RaRuTeO₆ (P312, no. 149) | r²SCAN | volume: 16.0 Å³/atom